First-principles data

second activated complex formed when an aqueous HF2⁻ ion cleaves the silicon–nitrogen bond of the SiBN model compound Si(NH2)3-NHBH2, 3 further explicit waters, etchant at 1 mol/L, associative path; at this point: Si-N breaks and H transfer | ωB97M-V/SMD//B3LYP-D4 | WBI of the Si–N bond to the leaving group 0.42 | central Si atomic charge (IAO) 1.76 e | leaving-nitrogen IAO charge -0.91 e